According to LDA, a cell of 16 SrO formula units in the NaCl structure with 1 Mg substituting for Sr (stress-free, space group R3m, pseudocubic axes a ≤ b ≤ c, single domain at 0 K and fixed strain) (remark: the same calculation in r2SCAN+rVV10 missed its lab check) has a lowest principal static permittivity of 17.5, a middle principal static permittivity of 17.5 and a highest principal static permittivity of 18.6.

According to r2SCAN+rVV10 with PBEsol's Born charges and ε∞, a perovskite BaZrO₃ supercell of 8 formula units with 1 Ba vacancy and 1 O vacancy (lowest arrangement found, stress-free, space group Amm2, pseudocubic axes a ≤ b ≤ c, single domain at 0 K and fixed strain) (remark: this method missed its lab check) has a lowest principal static permittivity of 33.1, a middle principal static permittivity of 35.2 and a highest principal static permittivity of 36.2.

At the r2SCAN+rVV10 with PBEsol's Born charges and ε∞ level, perovskite BaTiO₃ with 1 Mg substituting for Ti and 1 O vacancy per 8 formula units (lowest arrangement found, stress-free, space group Cm, pseudocubic axes a ≤ b ≤ c, single domain at 0 K and fixed strain) (remark: this method missed its lab check; the cell is polar, so this may be a frozen ferroelectric's response) shows a lowest principal static permittivity of 28.6, a middle principal static permittivity of 78.3 and a highest principal static permittivity of 98.9.

At the r2SCAN+rVV10 with PBEsol's Born charges and ε∞ level, perovskite (SrHfO₃)_8 containing 1 substitutional Ge at Hf positions (stress-free, space group R-3, pseudocubic axes a ≤ b ≤ c, single domain at 0 K and fixed strain) (remark: this method missed its lab check; functionals give different space groups) shows a lowest principal static permittivity of 25.8, a middle principal static permittivity of 25.8 and a highest principal static permittivity of 41.7.